DFT results

We ran DFT-r2SCAN on O interstitial in an amorphous In-Zn mixed oxide (In:Zn = 1:1 by moles of metal) (at a site where it rests at charge 0 as a peroxide ion, with O bonded to Zn at 2.08 Å, In at 2.18 Å, and O bonded to Zn at 1.96 Å, In at 2.19 Å, Zn at 2.36 Å) (remark: a learned potential made the glass; not checked against measurements, and a related check on crystals missed; a single hole may be bound too weakly; one site in one model) and found that its effective U of the defect is 0.06 eV.
When STHs (O-O peroxide defect, q = +2) in a-Ga-Zn-O (Ga/Zn = 2/1) (in the few-Å vicinity of a VBM O atom, initially threefold coordinated (Ga 1.86 Å, Zn 1.88 Å, Zn 2.00 Å)) is calculated with DD-PBE0 (remark: a learned potential made the glass; not checked against measurements, and a related check on crystals missed; a single hole may be bound too weakly; one site in one model; includes a lasting rearrangement of the glass; a lower form of another sort isn't counted), the effective U of the defect is -0.22 eV.
When N on O's site in amorphous In-Ga-Zn oxide (In:Ga:Zn = 2:1:3) (at an O site originally bonded to Zn at 1.98 Å, Zn at 2.08 Å, In at 2.17 Å, In at 2.22 Å) is calculated with DD-PBE0 (remark: a learned potential made the glass; not checked against measurements, and a related check on crystals missed; a single hole may be bound too weakly; one site in one model), the effective U of the defect is 0.23 eV.
When V_O defect in the interface region of a-Al$_2$O$_3$ on a-SiO$_2$ (interface 1, depth 0.5 Å into a-SiO$_2$, CN(Al) = 1, CN(Si) = 1) is calculated with TASK (remark: one site in one model; the same calculation in HSE06 missed its lab check), the effective Hubbard correlation energy U of the defect at charge +1 is -0.79 eV.
When interstitial O in amorphous In-Ga oxide (In:Ga = 1:5) (at a site where it rests at charge 0 as a peroxide ion, with O bonded to Ga at 1.95 Å, Ga at 1.98 Å, and O bonded to Ga at 1.92 Å, In at 2.58 Å) is calculated with DFT-HSE06 (remark: a learned potential made the glass; not checked against measurements, and a related check on crystals missed; a single hole may be bound too weakly; one site in one model), the effective U of the defect is -0.36 eV.
When interstitial H atom in the vicinity of the a-HfO$_2$/a-InGaZn$_4$O$_7$ interface (distance to interface 1 = 3.4 Å, in a-InGaZn$_4$O$_7$, CN(O) = 1 at q = +1, CN(Zn) = 2 at q = -1) is calculated with DFT-HSE06 (remark: one site in one model; a charge may be bound only by the small cell; this method missed its lab check), the effective Hubbard correlation energy U of the defect at charge 0 is -4.05 eV.
When a single O$_2$ molecule in an interstitial position in amorphous 3:1 In-Ga oxide (at a site beside a void where it rests at charge 0 as a triplet O2 molecule, with O bonded to In at 2.57 Å, and O bonded to In at 2.47 Å) is calculated with DD-PBE0 (remark: a learned potential made the glass; not checked against measurements, and a related check on crystals missed; one site in one model), the effective U of the defect is 0.24 eV.
We ran TASK on an N vacancy in the near-interface region of Si$_3$N$_4$ on polar-face GaN (amorphous Si$_3$N$_4$ on GaN(0001) (Ga face), interface no. 1, 5.5 Å from the interface into the Si$_3$N$_4$, site with 3 Si nearest neighbours) (remark: one site in one model; includes a wider rearrangement of the stack; the defect moves or rebonds away from this site; not converged with the cell's size; the same calculation in HSE06 missed its lab check) and found that its effective Hubbard correlation energy U of the defect at charge 0 is -1.14 eV.
When N_O in amorphous In-Ga-Zn-O (In:Ga:Zn = 1:3:2) (threefold O site in the pristine host, with Ga at 1.84 Å, Zn at 1.89 Å and In at 2.16 Å) is calculated with DD-PBE0 (remark: a learned potential made the glass; not checked against measurements, and a related check on crystals missed; a single hole may be bound too weakly; one site in one model; may include the glass's own relaxation), the effective U of the defect is 0.82 eV.
We ran HISS on substitutional N on the O site in amorphous In-Zn-O (In:Zn = 1:5) (at an O site with original bond lengths of 1.96, 1.98 and 2.00 Å (Zn–O) and 2.23 Å (In–O)) (remark: a learned potential made the glass; not checked against measurements, and a related check on crystals missed; a single hole may be bound too weakly; one site in one model) and found that its effective U of the defect is 0.54 eV.
When an interstitial O2 molecule in amorphous InGaZnO4 (cooled at 3 K/ps) (at a site beside a void where it rests at charge 0 as a triplet O2 molecule, with O bonded to no metal, and O bonded to no metal) is calculated with DFT-r2SCAN (remark: a learned potential made the glass; not checked against measurements, and a related check on crystals missed; one site in one model), the effective U of the defect is 0.43 eV.
We ran HISS on near-interfacial nitrogen vacancy in the Si$_4$O$_5$N$_2$/Si(001) system (site with 3 bonded Si neighbours, 0.6 Å into Si from interface 1) (remark: one site in one model; the carrier is trapped on other atoms nearby; the same calculation in HSE06 missed its lab check) and found that its effective Hubbard correlation energy U of the defect at charge 0 is 0.50 eV.
When interstitial H atom in the vicinity of the a-SiO$_2$/a-InGaZnO$_4$ interface (1.9 Å inside a-InGaZnO$_4$ from interface 2, O coordination number 1 (q = +1) and 1 (q = -1)) is calculated with DFT-HSE06 (remark: one site in one model; the H stays a proton, with its electrons on the stack's own atoms; this method missed its lab check), the effective Hubbard correlation energy U of the defect at charge 0 is -2.21 eV.
When V_O defect in the interface region of a-Al$_2$O$_3$ on a-InGa$_3$Zn$_2$O$_8$ (within a-Al$_2$O$_3$, 0.7 Å beyond interface 1, first shell of 3 Al) is calculated with HISS (remark: one site in one model; a lower structure may be missing; the same calculation in HSE06 missed its lab check), the effective Hubbard correlation energy U of the defect at charge +1 is -1.27 eV.
When V_O defect in the interface region of a-ZrO$_2$ on a-Al$_2$O$_3$ (within a-Al$_2$O$_3$, 5.2 Å beyond interface 2, first shell of 3 Al) is calculated with TASK (remark: one site in one model; a lower structure may be missing; the same calculation in HSE06 missed its lab check), the effective Hubbard correlation energy U of the defect at charge +1 is -1.11 eV.
When interstitial O in amorphous In-Ga-Zn-O with an In:Ga:Zn atomic ratio of 1:1:4 (at a site where it rests at charge 0 as a peroxide ion, with O bonded to Zn at 2.09 Å, Zn at 2.48 Å, In at 2.58 Å, and O bonded to Zn at 2.07 Å, In at 2.20 Å, In at 2.23 Å) is calculated with DFT-HSE06 (remark: a learned potential made the glass; not checked against measurements, and a related check on crystals missed; a single hole may be bound too weakly; one site in one model), the effective U of the defect is -0.27 eV.
We ran DD-PBE0 on N_O in amorphous In-Ga-Zn-O (In:Ga:Zn = 10:1:1) (O site with Ga–O = 1.86 Å and In–O = 2.18, 2.24, 2.28 Å before defect formation) (remark: a learned potential made the glass; not checked against measurements, and a related check on crystals missed; a single hole may be bound too weakly; one site in one model) and found that its effective U of the defect is -0.69 eV.
When an S vacancy near the interface of amorphous Al$_2$O$_3$ on single-layer MoS$_2$ (1.5 Å into monolayer MoS$_2$ from interface 2, site bonded to 3 Mo) is calculated with HSE06+D3(BJ) (remark: one site in one model; a nearby site is lower; a lower state of another sort isn't counted; a broken-symmetry spin state; this method missed its lab check), the effective Hubbard correlation energy U of the defect at charge 0 is 1.32 eV and the effective Hubbard correlation energy U of the defect at charge -1 is 0.65 eV.
We ran DFT-r2SCAN on oxygen vacancy near the SiO$_2$/GaN(1-100) interface (within a-SiO$_2$, 3.5 Å beyond interface 2, first shell of 2 Si) (remark: one site in one model; the same calculation in HSE06 missed its lab check) and found that its effective Hubbard correlation energy U of the defect at charge +1 is -0.95 eV.
When V_Si near the SiO$_2$/Si$_{0.75}$Ge$_{0.25}$(001) interface (Si$_{0.75}$Ge$_{0.25}$ pseudomorphic to Si) (in the Si$_{0.75}$Ge$_{0.25}$, 8.9 Å away from interface 2, site bonded to 1 germanium and 3 silicon atoms) is calculated with TASK (remark: one site in one model; a nearby site is lower; a lower state of another sort isn't counted; not converged with the cell's size; the same calculation in HSE06 missed its lab check), the effective Hubbard correlation energy U of the defect at charge 0 is 0.44 eV and the effective Hubbard correlation energy U of the defect at charge -1 is 0.25 eV.
We ran DFT-r2SCAN on near-interfacial nitrogen vacancy in the Si$_3$N$_4$/Si(001) system (within a-Si$_3$N$_4$, 0.2 Å beyond interface 2, first shell of 3 Si) (remark: one site in one model; a nearby site is lower; a lower state of another sort isn't counted; the same calculation in HSE06 missed its lab check) and found that its effective Hubbard correlation energy U of the defect at charge +2 is -0.10 eV, its effective Hubbard correlation energy U of the defect at charge +1 is 0.62 eV and its effective Hubbard correlation energy U of the defect at charge 0 is 0.15 eV.
We ran DFT-r2SCAN on N on O's site in amorphous In-Ga oxide (In:Ga = 1:2) (at an O site originally bonded to Ga at 1.87 Å, Ga at 1.88 Å, Ga at 2.04 Å) (remark: a learned potential made the glass; not checked against measurements, and a related check on crystals missed; a single hole may be bound too weakly; one site in one model) and found that its effective U of the defect is 0.29 eV.
When an interstitial C atom close to the interface between SiO$_2$ and 4H-SiC(11-20) (0.9 Å into the 4H-SiC from interface 1, bonded to 1 C + 2 Si at charge +2, bonded to 1 C + 3 Si at charge -2) is calculated with TASK (remark: one site in one model; a lower state of another sort isn't counted; the defect moves or rebonds away from this site; not converged with the cell's size; the same calculation in HSE06 missed its lab check), the effective Hubbard correlation energy U of the defect at charge -1 is -0.26 eV.
When substitutional N on the O site in amorphous In-Zn-O (In:Zn = 1:2) (O site with Zn–O bonds of 2.00 and 2.09 Å and In–O bonds of 2.08 and 2.09 Å before substitution) is calculated with DD-PBE0 (remark: a learned potential made the glass; not checked against measurements, and a related check on crystals missed; a single hole may be bound too weakly; one site in one model; may include the glass's own relaxation; includes a lasting rearrangement of the glass), the effective U of the defect is -0.54 eV.
When an O vacancy near the interface of Hf$_{0.5}$Zr$_{0.5}$O$_2$ on SiO$_2$ on Si(001) (0.9 Å into the amorphous Hf0.5Zr0.5O2 from interface 3, the second interface of SiO2 with Hf0.5Zr0.5O2, at a site bonded to 1 Si + 2 Zr) is calculated with DFT-HSE06 (remark: one site in one model; includes a wider rearrangement of the stack; not converged with the cell's size; a lower structure may be missing; this method missed its lab check), the effective Hubbard correlation energy U of the defect at charge +1 is -2.02 eV.
When interstitial O atom in the vicinity of the a-Al$_2$O$_3$/a-InGaZnO$_4$ interface (5.3 Å into the amorphous InGaZnO4 from interface 2, bonded to 1 Ga + 1 O + 1 Zn at charge +2, bonded to 1 Ga + 2 In at charge -2) is calculated with TASK (remark: one site in one model; not converged with the cell's size; its depth differs with its charge; the same calculation in HSE06 missed its lab check), the effective Hubbard correlation energy U of the defect at charge -1 is -0.56 eV.
When interstitial molecular O$_2$ in amorphous In-Ga-Zn-O with In:Ga:Zn of 3:1:2 (site by a void, relaxed structure for q = 0: triplet O$_2$, zero metal coordination on each O) is calculated with DD-PBE0 (remark: a learned potential made the glass; not checked against measurements, and a related check on crystals missed; one site in one model; includes a lasting rearrangement of the glass), the effective U of the defect is 0.96 eV.
When interstitial O in amorphous In-Ga-Zn-O with an In:Ga:Zn atomic ratio of 5:1:6 (at a site where it rests at charge 0 as a peroxide ion, with O bonded to Ga at 1.88 Å, In at 2.37 Å, and O bonded to Zn at 2.01 Å, Zn at 2.12 Å, In at 2.36 Å) is calculated with DFT-r2SCAN (remark: a learned potential made the glass; not checked against measurements, and a related check on crystals missed; a single hole may be bound too weakly; one site in one model; includes a lasting rearrangement of the glass), the effective U of the defect is 0.51 eV.
When substitutional N on the O site in amorphous In-Zn-O (In:Zn = 2:1) (averaged over 4 sites where the replaced O was coordinated by 3 In and 1 Zn) is calculated with DFT-HSE06 (remark: a learned potential made the glass; not checked against measurements, and a related check on crystals missed; a single hole may be bound too weakly), the effective U of the defect is -0.54 eV.
When an interstitial O2 molecule in amorphous Ga-Zn oxide (Ga:Zn = 1:2) (at a site beside a void where it rests at charge 0 as a triplet O2 molecule, with O bonded to no metal, and O bonded to no metal) is calculated with DFT-HSE06 (remark: a learned potential made the glass; not checked against measurements, and a related check on crystals missed; one site in one model; includes a lasting rearrangement of the glass), the effective U of the defect is -0.10 eV.
We ran HISS on interstitial O in amorphous In-Ga-Zn-O with an In:Ga:Zn atomic ratio of 3:2:1 (at a site where it rests at charge 0 as a peroxide ion, with O bonded to In at 2.35 Å, In at 2.38 Å, In at 2.44 Å, and O bonded to In at 2.13 Å, In at 2.17 Å, In at 2.43 Å) (remark: a learned potential made the glass; not checked against measurements, and a related check on crystals missed; a single hole may be bound too weakly; one site in one model) and found that its effective U of the defect is 0.21 eV.
We ran HISS on substitutional zinc (Zn_Al) near the interface in an amorphous Al$_2$O$_3$-on-InGaZn$_4$O$_7$ stack, both layers amorphous (within a-Al$_2$O$_3$, 5.2 Å beyond interface 1, first shell of 4 O) (remark: one site in one model; the same calculation in HSE06 missed its lab check) and found that its effective Hubbard correlation energy U of the defect at charge 0 is -0.45 eV.